{"compound": "Hf3CuZn2", "space_group": "P4/mmm", "method": "DFT (r2SCAN)", "ρ [g cm⁻³]": 11.65, "nearest-neighbor distance averaged over all atoms [angstrom]": 2.817, "cell length a [angstrom]": 3.249, "c [angstrom]": 9.850, "average distance from the Hf site to its 12 nearest neighbors [angstrom]": 2.962}
{"compound": "W2Co3Al", "space_group": "Cmmm", "system": "biaxially strained by -3.6% in the (001) plane, cell otherwise fixed", "method": "hybrid DFT (HSE06)", "remark": "without LO-TO splitting", "top zone-centre optical mode [cm-1]": 517}
{"compound": "CuAuCdGeS3Te", "space_group": "P1", "method": "MACE-MPA-0 (machine-learned potential)", "remark": "without LO-TO splitting", "top zone-centre optical mode [cm-1]": 302}
{"compound": "Y4Co2Pt2BC", "space_group": "I4/mmm", "method": "GAM", "N(E) within ~0.4 eV of EF [states/eV per atom]": 0.653}
{"compound": "La4TeSe3Cl4", "space_group": "Fmm2", "method": "HSE06+D3(BJ)", "remark": "doubtful: it relaxed to a cell whose proportions differ from the given one's by over 8%", "average volume per atom [Å^3/atom]": 30}
{"compound": "MnSnF6", "space_group": "P-1", "method": "HISS", "magnetization M [μB per atom]": 0.0}
{"compound": "In2TiF6", "space_group": "C2/m", "system": "applied [001]–[010] shear of +1.5%", "method": "hybrid DFT (HSE06)", "calculated direct band gap [eV]": 2.429}
{"compound": "MgSc2Sn", "space_group": "P4/mmm", "method": "DFT (PBEsol)", "resistivity ρ at 300 K [μΩ cm]": 26}
{"compound": "PdAuCuZn", "space_group": "Pmmm", "method": "DFT (r2SCAN)", "electron-phonon mass enhancement parameter λ": 0.156, "electronic mean free path at T = 300 K [nm]": 30.57}
{"compound": "W3MoS5Se3", "space_group": "P3m1", "system": "+1.6% uniaxial deformation along [11-20]", "method": "HSE06+D3(BJ)", "lowest zone-centre optic mode frequency (negative when imaginary) [cm-1]": 22.04}
{"compound": "PbSn4SeTe4", "space_group": "I4mm", "system": "+1% biaxial strain parallel to (100)", "method": "DFT (PBEsol)", "average volume per atom [Å^3/atom]": 31}
{"compound": "CuNb2S5O", "space_group": "P1", "system": "+1.5% uniaxial strain along [010]", "method": "HSE12s", "calculated energy band gap [eV]": 0.0}
{"compound": "Ta2ZnAl", "space_group": "Amm2", "system": "+3% biaxial strain in the (001) plane", "method": "DFT (r2SCAN)", "lowest zone-centre optic mode frequency (negative when imaginary) [cm-1]": 71.27}
{"compound": "LiRh2Al", "space_group": "Fm-3m", "method": "DFT (PBEsol)", "N(E) within ~0.2 eV of EF [states/eV per atom]": 0.705, "avg. Fermi velocity vF [10⁵ m/s]": 5.448}
{"compound": "Hf2GaP", "space_group": "P63/mmc", "method": "DFT (r2SCAN)", "ρ [g cm⁻³]": 10.01, "nearest-neighbor distance averaged over all atoms [angstrom]": 2.614, "cell length a [angstrom]": 3.551, "c [angstrom]": 13.90, "average distance from the P site to its 6 nearest neighbors [angstrom]": 2.534}
{"compound": "α-ThSi2-type lanthanum digermanide", "method": "DFT (r2SCAN)", "ρ [g cm⁻³]": 6.525, "nearest-neighbor distance averaged over all atoms [angstrom]": 2.793, "cell length a [angstrom]": 4.302, "c [angstrom]": 15.63, "average distance from the Ge site to its 3 nearest neighbors [angstrom]": 2.545, "lab value": "density = 7.059 g/cm³ (α-ThSi2 type, pycnometric), a = 4.321, c = 14.209 Å (α-ThSi2 type)"}
{"compound": "PbGe3Si", "space_group": "Imm2", "system": "+1.5% uniaxial deformation along [010]", "method": "hybrid DFT (HSE06)", "average volume per atom [Å^3/atom]": 26}
{"compound": "Sr2PdPt", "space_group": "R3m", "method": "WC", "E_form [eV per atom]": -0.6}
{"compound": "InAl4SbAs4", "space_group": "Imm2", "system": "at p = 6 GPa", "method": "r2SCAN+D4", "lowest zone-centre optic mode frequency (negative when imaginary) [cm-1]": 37.30}
{"compound": "RbGaAsH", "space_group": "P3m1", "method": "hybrid DFT (HSE06)", "electron effective mass m* [m_0]": 0.11}
{"compound": "TiWSi2O8", "space_group": "Imm2", "method": "MACE-MPA-0 (machine-learned potential)", "remark": "doubtful: the cell and its end members may not have kept one structure", "formation energy referenced to the I41md phases of WSiO4 and TiSiO4 [meV atom⁻¹]": 13.65}
{"compound": "LaTaN2O", "space_group": "Ima2", "method": "DFT (PBEsol)", "hole effective mass (harmonic mean over directions) [m_0]": 1.527}
{"compound": "Pb3S2Se", "space_group": "P-3m1", "method": "DFT (PBEsol)", "Voigt–Reuss–Hill shear modulus [GPa]": 31.93, "isotropic Young's modulus in the Voigt–Reuss–Hill (VRH) scheme [GPa]": 80.87, "elastic modulus C11 [GPa]": 98.42, "elastic modulus C12 [GPa]": 29.99, "elastic modulus C13 [GPa]": 45.01}
{"compound": "Au2Al", "space_group": "P21/m", "method": "DFT (PBEsol)", "average distance from the Au site to its 12 nearest neighbors [angstrom]": 2.935}